| formula | space group | functional | energy of mixing from ScN and InN in the F-43m structure [meV/atom] |
|---|---|---|---|
| Sc3InN4 | P-43m | PET-MAD-S 1.6 (machine-learned potential) | -7.022 |